DFT results

Formula & Space group & Case & Method & Remark & Result \\
\hline
gas-phase abstraction reaction of Cl atoms with RuH₂(PF₃)₄ to give RuH(PF₃)₄ and HCl & - & - & collision theory for hard spheres 5 Å across & not checked against measurements; no saddle was found, and the real rate may be far lower & upper bound on log10(k∞/cm³ molecule⁻¹ s⁻¹) at 100 °C -9.4; upper bound on log10(k∞/cm³ molecule⁻¹ s⁻¹) at 200 °C -9.4; upper bound on log10(k∞/cm³ molecule⁻¹ s⁻¹) at 300 °C -9.3; upper bound on log10(k∞/cm³ molecule⁻¹ s⁻¹) at 400 °C -9.3 \\
monoclinic HfO2 & P21/c & Si on Hf's site next to W on Hf's site, in its lowest form at each charge & DD-r2SCAN & the supercell may bias an open shell's anisotropy; not checked against measurements & slope of the defect formation energy versus biaxial strain in the (001) plane (tensile positive) for charge state 0 113 meV/%; dE_f/dε (uniaxial stress ∥ [100], tensile ε > 0, q = 0) -19 meV/% \\
bare (0001) face of beta-Si₃N₄ & - & F atom (bonded to Si of the surface) of reacted hexafluorobutadiene (split into C2F3 (on N and Si), C2F2 (on N and Si) and F (on Si)), 0.67 nm⁻² coverage & r2SCAN+rVV10 & the surface is metastable, as it has a lower form; other products may be lower & interatomic distance of the F-Si bond (adsorbate to substrate) 1.57 Å; perpendicular height above the outermost heavy atom of the adsorbate-free substrate 1.1 Å \\
reaction 21/2 ScSi(s) + Sc(Me-amd)Cp2(g) → 19/2 ScH2(s) + 2 ScN(s) + 21/2 SiC(s) + 7/2 C(s) & - & Me-amd: N,N'-dimethylacetamidinate & rev-vdW-DF2 & this method missed its lab check, putting depositions too far uphill & reaction energy without zero-point or thermal corrections -13.52 eV; Gibbs free energy of reaction at 200 °C and 1 bar partial pressure of each gas -12.64 eV; Gibbs free energy of reaction at 300 °C and 1 bar partial pressure of each gas -12.07 eV; Gibbs free energy of reaction at 400 °C and 1 bar partial pressure of each gas -11.49 eV \\
Si(100)-(2×1), with one OH and one H on each dimer, and every OH on the same side of the row & - & C atom (in C12H31MoN4; bonded to 3 H and N; C-N 1.47 Å; one of 2 alike) of reacted Mo(NtBu)2(NMe2)2 (turned into C12H31MoN4 (with H from the slab, on O)), coverage 0.42 per nm² & r2SCAN+rVV10 & the surface is metastable, as it has a lower form; other products may be lower & bonded C–H distance 1.09 Å; perpendicular height above the outermost heavy atom of the adsorbate-free substrate 0.4 Å \\
GaF₃(011̄2), fivefold site & - & reaction Ga(NH2)* + 2 F* → Ga vacancy + GaF2(NH2)(g) at a top Ga atom (originally bonded to 5 F), surface unit cell of 2.01 nm² & r2SCAN+rVV10 & not checked against measurements & E_des of the etch product 5.39 eV \\
hafnon (hafnium silicate) & - & (Y_{Hf} + N_{O}) complex, charge state 0, S = 1, approximately Cs symmetry & HSE & - & net spin magnetization summed over all Hf sites -0.02 electrons; net spin magnetization summed over all N sites 1.69 electrons; net spin magnetization summed over all O sites 0.32 electrons; net spin magnetization summed over all Si sites 0.00 electrons; net spin magnetization summed over all Y sites 0.01 electrons \\
(101) face of α-cristobalite (SiO₂) bearing 4.9 single silanols (≡Si–OH) per square nanometre & - & reaction O-SiH(NMe2)(OH)* + H2O → O-SiH(OH)2* + HNMe2 (co-reactant's ligand exchange; following O-H* + SiH(NMe2)3 → O-SiH(NMe2)2* + HNMe2 and then O-SiH(NMe2)2* + H2O → O-SiH(NMe2)(OH)* + HNMe2; the grafted Si is bonded to one O of the surface), 1.63 nm² surface cell & HSE06-D3(BJ)//r2SCAN+rVV10 with a ωB97M-V cluster correction & not checked against measurements & pre-reaction adsorption energy (negative = energetically favorable) -0.85 eV; overall reaction energy ΔE (isolated reactants → isolated products) 0.00 eV \\
dissociation of adsorbed AlHI₂ into AlI₂* and H* on Al-terminated Ni₂Al₃(101̄1) & - & - & optB88-vdW//rev-vdW-DF2 & the same calculation in rev-vdW-DF2 missed its lab check & barrier height from the adsorbed reactant to the transition state 0.53 eV; ETS − E(gas-phase reactant) -2.25 eV \\
beta-gallium oxide & - & Os_{Ga} center, charge +2, spin 3/2, on the Ga site with 6 O at a mean 2.00 Å, about Cs symmetry, nucleus: Ga with 4 O at 1.82 to 1.92 Å, 3.39 Å from the atom with the most spin & HSE & the isotropic part lacks core polarization & gallium-69 hyperfine parameter along the principal axis of weakest coupling 8.15 MHz; middle principal value of A(⁶⁹Ga) by magnitude 8.16 MHz; gallium-69 hyperfine parameter along the principal axis of strongest coupling 12.0 MHz \\
gas-phase reaction Nb(CH₃O)₅ + HCOOH → Nb(CH₃O)₄(HCOO) + CH₃OH & - & - & ωB97X-D3(BJ) & - & reacting Nb-O bond length in reactant 1 1.90 Å; Nb–O Mayer bond order in the first reactant (reacting bond) 0.96; Hirshfeld charge of Nb in the first reactant 1.00 e; second reactant's reacting H–O bond length 0.97 Å; Mayer bond order (MBO) of the reactive H–O bond in the second reactant 0.95 \\
Si₄₄O₆₆ model of amorphous SiOₓ with x = 1.5 & - & reaction Si-O + HCl → Si-Cl + H-O of one molecule with one Si-O bond, with the molecule sitting beside a single 1.63 Å bond picked because its product lies low, unreacted, with 4 O on the attacked Si and 2 Si on the leaving O at 153° to the bond & r2SCAN+rVV10 & the glass is a bond-switching model & Si···O separation of the attacked centre and the leaving atom 1.64 Å; distance of the molecule's chlorine atom from the attacked silicon atom 3.32 Å; distance between the attacking molecule's chlorine and the transferring hydrogen 1.31 Å; O(leaving)–H(transferred) distance 3.87 Å \\